First-principles data

Calculations on Hf-substituted perovskite SrTiO$_{3}$ (1 Hf on Ti sites per 8 formula units) (stress-free, space group R3, pseudocubic axes a ≤ b ≤ c, single domain at 0 K and fixed strain) with r2SCAN+rVV10 with PBEsol's Born charges and ε∞ (remark: this method missed its lab check; the cell is polar, so this may be a frozen ferroelectric's response; omits the quantum motion that keeps real SrTiO3 non-polar) yield a lowest principal static k-value of 84.7, an intermediate principal static relative permittivity of 125 and a static relative permittivity ε$_{r}$ (maximum principal value) of 125.

With HSE06, we obtain for oxygen interstitial migration in zinc-blende aluminium arsenide (space group F$\bar{4}$3m, No. 216) (path: the lowest for long-range travel, charge -2) (remark: not checked against measurements) a diffusion energy barrier of 2.44 eV.

Calculations on the gas-phase reaction AlH2(OiPr) → AlH2 + OiPr with PBE0-D3(BJ) yield a d$_{reactant}$(Al-O), leaving ligand of 1.687 Å, a summed Wiberg-Mayer bond order to the departing ligand of 0.84, a relaxed force constant (1/compliance constant) of the scissile bond of 408 N/m, a net charge on the dissociating ligand in the undissociated reactant from Bader analysis of -0.84 e and a D$_{e}$ to unrelaxed fragments of 483 kJ/mol.

Calculations on gaseous IrCp(C2H4)2⁺ (doublet, cation of: (cyclopentadienyl)bis(ethylene)iridium) with ωB97X-D3(BJ) yield a zero point energy (ZPE) of 5.337 eV.

With r2SCAN ΔSCF on r2SCAN+rVV10 geometries, we obtain for a surface O atom (bonded to O and 3 Hf; 1.4 Å below the adsorbate-free surface's top heavy atom) beside reacted F2 (split into 2 × F (on Hf)) on hydroxyl-covered monoclinic HfO$_{2}$($\bar{1}$11) with OH densities of 2.3 nm⁻² (terminal) and 2.3 nm⁻² (bridging) (surface coverage 0.76 nm⁻²) (remark: its lab check passed, but had no case like this; other products may be lower) an initial-state component of the O 1s binding energy shift with respect to the substrate line of 2.30 eV.

Calculations on the reactant complex of the gas-phase reaction HF + Si(NH2)3 → H + SiF(NH2)3 (doublet; second reactant: a molecular model of a K centre, which is a threefold Si with an unpaired electron; surface modeled: silicon nitride) with ωB97X-D3(BJ) yield a length of the H–F bond that is cleaved in the reaction of 0.98 Å, a H–F Mayer BO (bond cleaved in the reaction) of 0.84, a Si-F bond distance (bond that forms during the reaction) of 3.51 Å and a Si-F MBO (bond formed on reaction) of 0.00.

With rev-vdW-DF2, we obtain for α-quartz silicon(IV) oxide (space group P3$_{2}$21, No. 154) (remark: not checked against measurements) a heat of formation of -2.89 eV per atom. Measurements on SiO2 (P3221) find a formation enthalpy of -910.94 kJ/mol (alpha, 298 K).

With LDA, we obtain for wurtzite GaN co-doped with Zn (8.33% of cation sites) and Si (8.33% of cation sites) ((0001)-oriented film at +2% biaxial strain, single Ga$_{40}$Zn$_{4}$Si$_{4}$N$_{48}$ special quasirandom structure, monodomain) (remark: not checked against measurements) a piezoelectric tensor element e33 of 1.03 C m⁻², a piezoelectric tensor element e31 of -0.26 C m⁻², a piezoelectric tensor element e15 of -0.21 C m⁻² and an effective piezoelectric stress coefficient e$_{31}$,f of a clamped film of -0.53 C m⁻².